Calculated properties

linear response in r²SCAN predicts that Tc5Si3 in P4/mmm has an EPC constant λ of 0.51.

HSE06 hybrid DFT predicts that Zn3HfTaN5 in P21 (temperature: 300) has a BTE-predicted c-direction phonon thermal conductivity κ_ph at 300 K in HSE06 of 14.48 W/(m·K).

r2SCAN meta-GGA gives the rhombohedral CdAl4As4S (11-20) surface in R3m an ionization potential (IP) of 5.7 eV.

HSEsol gives TlPaO3 in Pm-3m a volume of 16 A^3/atom.

r2SCAN meta-GGA predicts that Al2SiSe in I-42d has an aa component of the lattice thermal conductivity tensor at 300 K (BTE with r2SCAN force constants) of 18.49 W/(m·K), a b-axis lattice thermal conductivity at 300 K from the Boltzmann transport equation with r2SCAN of 18.49 W/(m·K), a c-axis κ_lat at 300 K from first-principles Boltzmann transport (r²SCAN) of 17.46 W/(m·K), a mean free path above which phonons carry half of the heat at 300 K (Boltzmann transport, r²SCAN) of 118.7 nm, an average lattice thermal conductivity κ_L at 300 K without isotope scattering (Boltzmann transport equation, r2SCAN) of 19.00 W/(m·K) and a four-phonon (4ph) share of scattering among the phonons responsible for heat transport at 300 K from the Peierls–Boltzmann equation in r2SCAN of 7.5 %.

r²SCAN+rVV10 gives B2BiAs in P-4m2 (temperature: 300) a highest principal lattice thermal conductivity (LTC) at 300 K from an r2SCAN phonon BTE calculation of 175.30 W/(m·K), an average lattice thermal conductivity κ_L at 300 K without isotope scattering (Boltzmann transport equation, r2SCAN) of 148.81 W/(m·K), a four-phonon (4ph) share of scattering among the phonons responsible for heat transport at 300 K from the Peierls–Boltzmann equation in r2SCAN of 8.0 %, a mean free path above which phonons carry half of the heat at 300 K (Boltzmann transport, r²SCAN) of 291.9 nm, an aa component of the lattice thermal conductivity tensor at 300 K (BTE with r2SCAN force constants) of 175.30 W/(m·K) and a b-axis lattice thermal conductivity at 300 K from the Boltzmann transport equation with r2SCAN of 175.30 W/(m·K).

r²SCAN+U gives monoclinic Fe3Ge2O8 in P21/c a maximum magnetic moment on an individual atom of 3.99 Bohr magnetons, a net magnetization of 0.32 T and a min(E_non-FM) − E_FM of -37 meV per magnetic atom.

r²SCAN, averaged at 300 K, over all directions gives monoclinic Ca2OBr2 in P21/m an average hole effective mass of 3.04 mₑ.